Ga2AlAs3 in P-3m1, no. 164; WC; volume: 19 Å³/atom
wurtzite GaN in P63mc; PBEsol on HSE06 bands with spin–orbit coupling; electron mobility at 300 K (mean over directions): 1747 cm²/(V s); electron mobility at 300 K (in the basal plane): 1797 cm²/(V s); electron mobility at 300 K (along c): 1646 cm²/(V s); hole mobility at 300 K (mean over directions): 62.41 cm²/(V s); hole mobility at 300 K (in the basal plane): 66.88 cm²/(V s); hole mobility at 300 K (along c): 53.48 cm²/(V s); vs measured: electron mobility = 1250 cm²/(V s) (wurtzite, 298 K), electron mobility = 1000 cm²/(V s) (bulk), electron mobility = 900 cm²/(V s) (2H, 1e+16 carriers per cm³, 300 K, n-type, donor doping 1e16 cm-3), hole mobility = 0.001 m²/(V s) (298 K, low field), hole mobility = 30 cm²/(V s) (wurtzite, highest value)
Cs4Au2HCl in P2/m; PBEsol (remark: doubtful); hole mass (harmonic mean over directions): 0.734 m_e
AuAg2Zn in C2/m, no. 12; HSE12s; computed band gap: 0.0 eV
MgPdZn in Amm2, no. 38; PBEsol (remark: without LO-TO splitting); highest zone-center phonon frequency: 307 cm-1
NbFe2In in Fm-3m, no. 225; PBEsol; bulk modulus: 213 GPa
LaAuO2 in P63/mmc; PET-MAD-S 1.6+D3(BJ) (machine-learned potential); volume: 19 Å³/atom
Ag2CdGeS2Se2 in Fmm2, no. 42; WC; formation energy: -0.3 eV/atom
Mn2Pd3Cu in P4/mmm, no. 123; HSEsol (remark: doubtful: it relaxed to a cell whose proportions differ from the given one's by over 8%); volume: 14 Å³/atom
ScNiSi in P-62m, no. 189; rev-vdW-DF2; formation energy: -0.8 eV/atom
Ta2WTiC4 in Cmmm, no. 65; optB88-vdW; formation energy: -0.6 eV/atom
AlB2P3 in P3m1, no. 156, at 4 GPa; LDA; volume: 14 Å³/atom
YPd2ZnGa2 in P-3m1; r2SCAN-L; density of states within about 0.2 eV of the Fermi level: 0.424 states/eV per atom
Cr2MoFe6Si3 in Immm; MACE-MPA-0 (machine-learned potential); shear modulus (Hill average): 87.64 GPa; Young's modulus (Hill average): 233.4 GPa; highest zone-centre vibration of the computed cell: 347.8 cm⁻¹; Poisson's ratio (Hill average): 0.332; longitudinal speed of sound in a polycrystal: 6.735 km/s; transverse speed of sound in a polycrystal: 3.378 km/s
2H-WS2; LDA; lowest optical phonon at the zone centre (negative if imaginary): 28.57 cm⁻¹
Hf5ZrGa3N3 in Cm, no. 8; PBEsol; formation energy: -1.2 eV/atom